{"formula": "YSc2In3N6", "sg": "#12", "xc": "PBEsol", "unit cell dimension a [Å]": 10.37, "b-axis lattice constant [Å]": 4.633, "c-axis lattice parameter [Å]": 6.549, "density [g/cm^3]": 6.770, "average distance from each atom to its closest neighbor [Å]": 2.258, "β angle of the conventional unit cell [°]": 108.8}
{"formula": "Ga2Al3P2As3", "sg": "#8", "xc": "LDA", "theoretical widest DOS gap near the Fermi level E_F [eV]": 1.343, "theoretical HOMO-LUMO gap [eV]": 1.343}